DFT results

r2SCAN+rVV10 run on (101)-oriented alpha-cristobalite SiO2 with a silanol number of 4.9 OH/nm2 (all single silanols), reaction O-ZrCl(OH)2* + H2O → O-Zr(OH)3* + HCl (co-reactant's ligand exchange; following O-H* + ZrCl4 → O-ZrCl3* + HCl and then O-ZrCl3* + H2O → O-ZrCl2(OH)* + HCl and then O-ZrCl2(OH)* + H2O → O-ZrCl(OH)2* + HCl; the grafted Zr is bonded to one O and one OH of the surface), cell area 1.63 nm² (remark: the saddle may be that of another motion) finished: ΔZPE (adsorbed reactants → transition state) = -0.14 eV, ZPE correction to the TS energy (relative to separated reactants) = -0.05 eV
r2SCAN+rVV10 run on adsorbate-free GaAs(110), reaction WF6 → WF5* + F* (dissociative adsorption), 1.35 nm² supercell finished: zero-point vibrational energy (ZPVE) correction to the barrier height, measured from the adsorbed state = -0.01 eV, ZPE correction to the transition state energy, referenced to the separated reactants = 0.01 eV, ΔE_ZPE of adsorption, prior to reaction = 0.02 eV, ΔE_ZPE of the product state, referenced to the separated reactants = -0.02 eV
r2SCAN+rVV10 run on bare GaP(110) slab, etch step *GaCl + Cl2(g) → *GaCl-Cl + Cl (on 1 P), where Cl is shared with Ga (Cl2 splitting its Cl-Cl bond; once the site has reacted with 1 Cl2), cell area 1.25 nm² (remark: the molecule first splits at other atoms; the saddle covers only a later part of the step) finished: zero-point correction to the activation barrier (from the start of the path) = -0.02 eV, zero-point energy correction to the TS energy with respect to the isolated reactants = 0.02 eV
r2SCAN+rVV10 run on amorphous InGaZnO4 with 6.9 × 10¹⁴ OH groups/cm², reaction O-H* + InCp → O-In* + CpH (first ligand exchange), cell area 1.16 nm² (remark: one patch of a glass that a learned potential made) finished: ΔZPE (adsorbed reactants → transition state) = -0.15 eV, ZPE correction to the TS energy (relative to separated reactants) = -0.13 eV, reaction zero-point energy change ΔZPE (infinitely separated reactants to infinitely separated products) = -0.02 eV
r2SCAN+rVV10 run on adsorbate-free TiN(100), reaction H2O → OH* + H* (dissociative adsorption), 1.16 nm² supercell (remark: its electronic state is in doubt) finished: zero-point vibrational energy (ZPVE) correction to the barrier height, measured from the adsorbed state = -0.13 eV, ZPE correction to the transition state energy, referenced to the separated reactants = -0.04 eV, ΔE_ZPE of adsorption, prior to reaction = 0.09 eV, ΔE_ZPE of the product state, referenced to the separated reactants = 0.04 eV